DFT results

When WSnCu6SeS7 (space group R3m) is calculated with PET-MAD-S 1.6 (machine-learned potential), the transverse speed of sound in a polycrystal is 2.141 km/s and the elastic Debye temperature is 262.2 K. When Cd2ZnSTe2 (space group I-4m2) is calculated with PBEsol, the shear modulus (Hill average) is 17.91 GPa, the Young's modulus (Hill average) is 48.00 GPa, the elastic constant C11 is 79.99 GPa, the elastic constant C12 is 27.98 GPa and the elastic constant C13 is 42.72 GPa. We ran HSE06 on TaPt5 (space group C2/m) (+1.5% biaxial strain in the (001) plane) and found that its theoretical band gap is 0.00 eV. We ran HSE06+BSE on wurtzite MgSe (space group P63mc) (+1.5% biaxial strain in the (11-20) plane, other dimensions held) and found that its refractive index at 589 nm with excitons is 2.454. As measured, unstrained MgSe (phase not stated) has a refractive index of 2.42 (at 589 nm). When Al2IrV (space group P4/mmm) is calculated with LDA, the volume is 13.6 Å³/atom. When Co3Si (space group P6_3/mmc) (+2% (10-10) biaxial strain) is calculated with r2SCAN, the volume is 10.4 Å³/atom. When BeZnSTe (space group R3m) (-0.8% uniaxial strain along [0001]) is calculated with LDA (VWN), the theoretical smallest direct gap is 0.949 eV. We ran HSE06 on AlRhZrCa (space group F-43m) and found that its theoretical smallest direct gap is 1.721 eV.